DFT results

compound  space group  case  method  remark  result
PbBrI  R-3m  at 1 GPa  DFT (LDA)  without LO-TO splitting  maximum zone-center phonon frequency (no LO-TO splitting) 144 cm^-1
Ga2Al2PSbAs2  Fmm2  -  DFT-r2SCAN  -  orientationally averaged electronic relative permittivity ε<sub>r</sub>,∞ 10.23; n<sub>∞</sub> (orientational average) 3.198
AuTlI<sub>2</sub>  C2/m  -  AM05  doubtful: it relaxed to a cell whose proportions differ from the given one's by over 8%  formation energy -0.36 eV per atom
HgZn2CdSSe3  Cm  +1.5% biaxial strain in the (001) plane  Stillinger-Weber (force field)  without LO-TO splitting  maximum zone-center phonon frequency (no LO-TO splitting) 412 cm^-1